formula & space group & system & functional & remark & result \\
\hline
CrCo2Ni2 & C2/m & - & r²SCAN & doubtful & net moment 0.4 μB/atom \\
KScS2 & R-3m, no. 166 & - & r²SCAN & - & static permittivity 13 \\
BaCu2SiSe2Te2 & C2, no. 5 & - & r²SCAN & without LO-TO splitting & top optical phonon 398 cm-1 \\
ZrSnSe2Te2 & P2/m & - & rVV10 & - & bulk modulus 32 GPa \\
cubic Laves phase HfCr2 & - & - & MACE-MPA-0 (machine-learned potential) & without LO-TO splitting & top optical phonon 332 cm-1 \\
Pt2CuAl & P4/mmm, no. 123 & - & HSE & doubtful: it includes the strain energy of another functional's geometry & energy of formation -0.8 eV/atom \\
WZr3C4 & Amm2 & - & GGA-PBEsol & - & bulk modulus 180 GPa \\
Hf2TaNbN4 & P3m1, no. 156 & - & GGA-PBEsol & - & bulk modulus 312 GPa \\
Pb2SnSSe2 & Imm2 & - & SevenNet-l3i5 (machine-learned potential) & - & lowest optical phonon at the zone centre (negative if imaginary) -45.99 cm⁻¹ \\
GeSnO4 & P2/c & - & r²SCAN & - & mean distance from the Sn site to its 6 nearest neighbours 2.071 Å \\
PtSe & R3m, no. 160 & - & r²SCAN & - & volume 19 Å³/atom \\
CuC4N2H4Cl2 & C2/m, no. 12 & 1.5 GPa & r2SCAN+D3(BJ) & - & lowest optical phonon at the zone centre (negative if imaginary) 101.4 cm⁻¹ \\
In2NAs & P-4m2, no. 115 & (001) in-plane biaxial strain of -0.8% & r²SCAN & - & strain normal to the (001) plane 1.066 % \\
Hf2PtS4Se2 & C2/m, no. 12 & - & r2SCAN+D3(BJ) & - & theoretical smallest direct gap 1.258 eV \\
PtIr2 & P-3m1, no. 164 & - & RPA@r2SCAN & doubtful: it includes the strain energy of another functional's geometry & energy of formation 0.1 eV/atom \\
NaAgF2 & P6_3/mmc, no. 194 & - & optB88-vdW & - & mean electron mass 0.55 m_e \\
HfV2WO10 & P4 & - & PET-OMat-S (machine-learned potential) & - & volume 14 Å³/atom \\
Na3Ag2AuF6 & C2/m, no. 12 & - & HSE & - & theoretical band gap 3.6 eV \\
Li6SbO5I & F-43m, no. 216 & - & r²SCAN & without LO-TO splitting & top optical phonon 747 cm-1 \\
YCoH6 & R-3m, no. 166 & - & r²SCAN & - & energy of formation -0.4 eV/atom \\
TiAlC2 & P3m1, no. 156 & cell parameters taken from WAlC2 & GGA-PBEsol & doubtful: two programs disagree under PBEsol & density of states within about 0.2 eV of the Fermi level 0.898 states/eV per atom; largest spin moment on one atom 0.321 μB; Drude plasma energy (mean over directions) 2.727 eV; Drude plasma energy (in the basal plane) 2.661 eV; Drude plasma energy (along c) 2.855 eV; resistivity times mean free path, ρλ (mean over directions) 13.72 10⁻¹⁶ Ω m² \\
ZrTiSb & P4/nmm, no. 129 & - & PET-MAD-S 1.6 (machine-learned potential) & - & energy of formation -0.7 eV/atom \\
MnFe & P4/mmm, no. 123 & - & LAK & - & density of states within about 0.4 eV of the Fermi level 1.484 states/eV per atom \\
Cr2Mn3Al & P4/mmm, no. 123 & (001) in-plane biaxial strain of +1.5% & MS-B86bl & - & density of states within about 0.2 eV of the Fermi level 0.443 states/eV per atom; energy relative to the unstrained cell 6.389 meV/atom; mean in-plane stress, positive in tension 6.540 GPa \\
NbSn2 & I4/mmm, no. 139 & - & HSE & doubtful: it includes the strain energy of another functional's geometry & energy of formation -0.1 eV/atom \\
PdPbF6 & R-3, no. 148 & under biaxial strain of +2% in the (0001) plane, other dimensions fixed & GGA-PBEsol & - & theoretical smallest direct gap 1.848 eV \\
Y2GeC & R-3m, no. 166 & cell parameters taken from Y2SnC & rMS-RPBEl & - & density of states within about 0.2 eV of the Fermi level 0.260 states/eV per atom; mean Fermi velocity 6.594 10⁵ m/s \\
Zn2AlGa3O8 & R-3m, no. 166 & - & r2SCAN+D3(BJ)-ATM & - & theoretical band gap 3.6 eV \\
NaLuRuH6 & F-43m, no. 216 & - & PET-OMAD-S (machine-learned potential) & - & energy of formation -0.4 eV/atom \\
Ti4VIr3 & I4/mmm & - & DFT-LDA & - & density of states within about 0.2 eV of the Fermi level 0.514 states/eV per atom \\
ScAuO2 & R-3m & +3% biaxial strain in the (0001) plane, other dimensions held & rev-vdW-DF2 & - & theoretical smallest direct gap 2.061 eV \\
TiAgZnIn & Cmm2 & - & GGA-PBEsol & - & volume 17 Å³/atom \\